DFT results

1. Ga2Al5P4As3 (No. 160), +1% biaxial strain parallel to (10-10): PET-OMAD-S (machine-learned potential) ΔE vs. the undeformed cell 1.842 meV/atom, mean in-plane stress σ_∥ (positive = tensile) 1.400 GPa